First-principles data

DFT-HSE06 run on P2 Pt3 S8 in #164 finished: formation energy from the elements = -0.44 eV per atom
DFT-r2SCAN run on B2 La1 Ru2 in #70 finished: formation energy from the elements = -0.59 eV per atom